## Si(110) with each topmost Si atom capped by a single H, band of the Mo-Cl stretch of Cl bonded to Mo (mixed with the motion of the slab's own bonds; one mode per cell) at the reacting site after the step Si-H* + MoO2Cl2 → Si-MoO2Cl* + HCl, 1.3 nm² surface cell
PBEsol results
remark: the product may have lower forms
average length of the stretching bonds: 2.254 Å

## α-cristobalite SiO2(101) surface with 4.9 single silanol groups per nm², band of the symmetric N-H stretch of NH2 bonded to Mo (one mode per cell) at the reacting site after the step O-MoCl4* + NH3 → O-MoCl3(NH2)* + HCl (earlier: MoCl5 binds at O-H and loses Cl as HCl), 1.6 nm² surface cell
r2SCAN+rVV10 results
remark: the product may have lower forms
average length of the stretching bonds: 1.016 Å
interatomic force constant along the bond axis, from the Cartesian Hessian: 40.8 eV/Å²